Computed values

DFT (r2SCAN) gives Ga3PdMg2 [No. 25] a shear modulus of 22.7 GPa, a Young's modulus of elasticity of 61.4 GPa, a Poisson's ratio ν of 0.35, a ρ of 5.79 g/cm^3, a bulk modulus of 58.8 GPa and a universal elastic anisotropy (A_U) of 4.3.

DFT (r2SCAN) gives GaLa2Ge [No. 38] a shear modulus of 39.7 GPa, a Young's modulus of elasticity of 97.5 GPa, a Poisson's ratio ν of 0.23, a ρ of 6.32 g/cm^3, a bulk modulus of 59.3 GPa and a universal elastic anisotropy (A_U) of 0.36.

DFT (r2SCAN) predicts that AlGa2RhSc3Ge2 [No. 38] has a shear modulus of 75.8 GPa, a Young's modulus of elasticity of 186 GPa, a Poisson's ratio ν of 0.22, a ρ of 5.88 g/cm^3, a bulk modulus of 112 GPa and a universal elastic anisotropy (A_U) of 0.17.

DFT (r2SCAN) gives YSc3Rh2 [Pmc21] a shear modulus of 14.7 GPa, a Young's modulus of elasticity of 41.8 GPa, a Poisson's ratio ν of 0.42, a ρ of 5.66 g/cm^3, a bulk modulus of 85.2 GPa and a universal elastic anisotropy (A_U) of 0.62.

Experimentally, Ba2HoCu3O7 (Pmmm) has a density of 7.09 g/cm³ and a bulk modulus of 167 GPa (powder, oxygen content 7-δ, high-pressure X-ray diffraction). DFT (r2SCAN) predicts that Ba2HoCu3O7 [Pmmm] has a shear modulus of 65.9 GPa, a Young's modulus of elasticity of 169 GPa, a Poisson's ratio ν of 0.28, a ρ of 7.20 g/cm^3, a bulk modulus of 121 GPa and a universal elastic anisotropy (A_U) of 0.52.

DFT (r2SCAN) gives Ta2AgLaO7 [No. 119] a shear modulus of 33.7 GPa, a Young's modulus of elasticity of 91.9 GPa, a Poisson's ratio ν of 0.36, a ρ of 7.37 g/cm^3, a bulk modulus of 106 GPa and a universal elastic anisotropy (A_U) of 10.

DFT (r2SCAN) predicts that V6CrSi [Pm-3] has a shear modulus of 103 GPa, a Young's modulus of elasticity of 261 GPa, a Poisson's ratio ν of 0.27, a ρ of 6.20 g/cm^3, a bulk modulus of 186 GPa and a universal elastic anisotropy (A_U) of 0.05.

DFT (r2SCAN) gives ordered ScPt2Ga0.5Al0.5 [No. 164] a shear modulus of 46.2 GPa, a Young's modulus of elasticity of 127 GPa, a Poisson's ratio ν of 0.37, a ρ of 11.8 g/cm^3, a bulk modulus of 164 GPa and a universal elastic anisotropy (A_U) of 0.25.

DFT (r2SCAN) gives VMo2B4 [Immm] a shear modulus of 217 GPa, a Young's modulus of elasticity of 528 GPa, a Poisson's ratio ν of 0.21, a ρ of 7.34 g/cm^3, a bulk modulus of 307 GPa and a universal elastic anisotropy (A_U) of 0.11.

r2SCAN+rVV10 gives SrAu3Bi3 [P63/m] a shear modulus of 17.1 GPa, a Young's modulus of elasticity of 46.5 GPa, a Poisson's ratio ν of 0.36, a ρ of 11.5 g/cm^3, a bulk modulus of 53.3 GPa and a universal elastic anisotropy (A_U) of 0.45.

DFT (r2SCAN) predicts that FeWGe [No. 216] has a shear modulus of 119 GPa, a Young's modulus of elasticity of 305 GPa, a Poisson's ratio ν of 0.28, a ρ of 11.9 g/cm^3, a bulk modulus of 235 GPa and a universal elastic anisotropy (A_U) of 0.00.

DFT (r2SCAN) gives Bi2FeZr3Hf3 [No. 189] a shear modulus of 60.6 GPa, a Young's modulus of elasticity of 154 GPa, a Poisson's ratio ν of 0.27, a ρ of 10.8 g/cm^3, a bulk modulus of 110 GPa and a universal elastic anisotropy (A_U) of 0.32.

r2SCAN+U predicts that IrSnFeO6 [No. 163] has a shear modulus of 79.2 GPa, a Young's modulus of elasticity of 208 GPa, a Poisson's ratio ν of 0.31, a ρ of 7.73 g/cm^3, a bulk modulus of 179 GPa and a universal elastic anisotropy (A_U) of 0.34.

r2SCAN+U gives CrSn(SO4)2 [C2/m] a shear modulus of 19.9 GPa, a Young's modulus of elasticity of 53.8 GPa, a Poisson's ratio ν of 0.35, a ρ of 3.71 g/cm^3, a bulk modulus of 52.9 GPa and a universal elastic anisotropy (A_U) of 1.6.

DFT (r2SCAN) predicts that Pd12MgLa3 [No. 123] has a shear modulus of 41.4 GPa, a Young's modulus of elasticity of 112 GPa, a Poisson's ratio ν of 0.35, a ρ of 10 g/cm^3, a bulk modulus of 122 GPa and a universal elastic anisotropy (A_U) of 0.22.

DFT (r2SCAN) predicts that Ga2O5P [No. 2] has a shear modulus of 65.9 GPa, a Young's modulus of elasticity of 164 GPa, a Poisson's ratio ν of 0.25, a ρ of 4.88 g/cm^3, a bulk modulus of 88.7 GPa and a universal elastic anisotropy (A_U) of 1.8.

r2SCAN+rVV10 gives LaO [No. 217] a shear modulus of 24.4 GPa, a Young's modulus of elasticity of 66.3 GPa, a Poisson's ratio ν of 0.36, a ρ of 4.98 g/cm^3, a bulk modulus of 77.5 GPa and a universal elastic anisotropy (A_U) of 1.3.

DFT (r2SCAN) predicts that Ta6C5 [No. 12] has a shear modulus of 182 GPa, a Young's modulus of elasticity of 451 GPa, a Poisson's ratio ν of 0.24, a ρ of 14.5 g/cm^3, a bulk modulus of 286 GPa and a universal elastic anisotropy (A_U) of 0.19.

r2SCAN+rVV10 predicts that ScK2P2S7 [No. 2] has a shear modulus of 11.3 GPa, a Young's modulus of elasticity of 29.5 GPa, a Poisson's ratio ν of 0.30, a ρ of 2.30 g/cm^3, a bulk modulus of 24.0 GPa and a universal elastic anisotropy (A_U) of 2.2.

r2SCAN+U gives double perovskite CrSr2SbO6 [No. 12] a shear modulus of 70.2 GPa, a Young's modulus of elasticity of 185 GPa, a Poisson's ratio ν of 0.32, a ρ of 6.03 g/cm^3, a bulk modulus of 171 GPa and a universal elastic anisotropy (A_U) of 1.6.

r2SCAN+rVV10 gives In2(C2O4)(SeO3)2·4H2O [P-1] a shear modulus of 13.8 GPa, a Young's modulus of elasticity of 35.4 GPa, a Poisson's ratio ν of 0.29, a ρ of 3.63 g/cm^3, a bulk modulus of 16.8 GPa and a universal elastic anisotropy (A_U) of 5.9.

DFT (r2SCAN) predicts that ZnNiLa [No. 12] has a shear modulus of 24.8 GPa, a Young's modulus of elasticity of 65.5 GPa, a Poisson's ratio ν of 0.32, a ρ of 7.15 g/cm^3, a bulk modulus of 58.6 GPa and a universal elastic anisotropy (A_U) of 1.7.

DFT (r2SCAN) gives Al3RuNi2 [No. 123] a shear modulus of 108 GPa, a Young's modulus of elasticity of 271 GPa, a Poisson's ratio ν of 0.26, a ρ of 6.72 g/cm^3, a bulk modulus of 187 GPa and a universal elastic anisotropy (A_U) of 0.31.

r2SCAN+rVV10 gives PbCsBrCl2 [No. 127] a shear modulus of 9.6 GPa, a Young's modulus of elasticity of 25.6 GPa, a Poisson's ratio ν of 0.33, a ρ of 4.56 g/cm^3, a bulk modulus of 23.9 GPa and a universal elastic anisotropy (A_U) of 1.4.